## Ni/Cu(110) (single adatom)
transition-state theory on r2SCAN+rVV10 results
remark: this method missed its lab check on barriers
rate per path of hopping in the second easiest direction (25 °C): 4.6e-13 s⁻¹
rate per path of hopping in the second easiest direction (100 °C): 4.8e-08 s⁻¹
rate per path of hopping in the second easiest direction (250 °C): 0.025 s⁻¹
rate per path of hopping in the second easiest direction (400 °C): 37 s⁻¹